r2SCAN shifted to the HSE06 gap + spin-orbit coupling predicts that ordered FrI₀.₅Br₀.₅ (R-3m) has a RI at 589 nm (polarization ⊥ c) of 1.73 and a refractive index for 589 nm light polarised parallel to the c-axis of 1.74.

HSE06 hybrid DFT gives Li₂NiGaO₄ (P2/m) a size of the largest magnetic moment inside any nickel atomic sphere of 0.87 μB.

r2SCAN+U gives FrMn₂F₆ (Fd-3m) a Mn local moment of 3.87 μB.

r2SCAN+U+rVV10 predicts that NaPbCu₂Cl₆ (P1) has a Cu-site μ_spin magnitude (incl. SOC) of 0.32 μB and a total spin magnetization with SOC of 1.00 μB per formula unit.

r2SCAN+rVV10 predicts that As2SO6 (P21212) has an average net Bader charge per As atom of 1.91 e, an average net Bader charge per S atom of 4.04 e and an average net Bader charge per O atom of -1.31 e.

r2SCAN+rVV10 gives KSrP (Pnma) an absolute value of eQV_zz/h at the strontium nucleus of 19.3 MHz, a highest Sr NQR frequency of 3.16 MHz, a Vzz at the P nucleus of 1.10 ×10²¹ V/m² and a P quadrupolar asymmetry parameter ηQ of 0.77.

r2SCAN meta-GGA predicts that Ca7Tl2PbN2 (Cmmm) has a plasma frequency ωp of 2.83 eV, a vF,rms of 4.36 ×10⁵ m/s, a λ × ρ0 of 29.1 ×10⁻¹⁶ Ω m², a min. plasma freq. of 1.66 eV, a largest principal value of ωp of 4.09 eV and a product of resistivity and electron mean free path along the most favourable axis of 15.3 ×10⁻¹⁶ Ω m².

r2SCAN meta-GGA predicts that Au10Zn2Bi (Fmmm) has an average net Bader charge per Au atom of -0.20 e, an average net Bader charge per Zn atom of 0.64 e and an average net Bader charge per Bi atom of 0.74 e.